DFT results

HSE06 predicts that sulfur incorporated on the nitrogen sublattice neighboring oxygen incorporated on the nitrogen sublattice in zincblende boron nitride (charge +1, spin 1/2, about Cs symmetry, nucleus: B with 2 N at 1.47 Å and 1 S at 1.70 Å, with the most spin) (remark: this charge is never the stable one; in a test radical the isotropic part was over 25% off the all-electron value) has a boron-11 hyperfine tensor eigenvalue closest to zero of 21.0 MHz, a boron-11 HFC principal value (second largest in magnitude) of 24.0 MHz, a ¹¹B principal hyperfine component Azz (largest in magnitude) of 137 MHz and a core polarisation term of the ¹¹B isotropic HFCC of -59.1 MHz.